{"formula": "KBiSeTe", "sg": "#160", "case": "substitutional antimony on the selenium site (Sb_{Se}), 1 in every 7 substituted", "xc": "HSE06", "calculated largest energy gap near the Fermi level [eV]": 1.131, "calculated occupied-unoccupied gap [eV]": 0.000, "total magnetization of the cell [Bohr magnetons]": 1, "maximum site-projected spin moment [Bohr magnetons]": 0.311}